First-principles data

Formula  System  Method  Remark  Passivation reaction energy (negative if exothermic) exchanging atoms with Cl2 molecules (Fermi level at mid-gap of Si) [eV]  Passivation reaction energy (negative if exothermic) from HCl, releasing 1/2 H2 (Fermi level at mid-gap of Si) [eV]
an O vacancy with added Cl near the interface of HfSiO4 on Si(001)  0.4 Å into the amorphous HfSiO4 from interface 1, the upper (001) face of Si against HfSiO4  HISS  one site in one model; not checked against measurements  -1.43  -0.41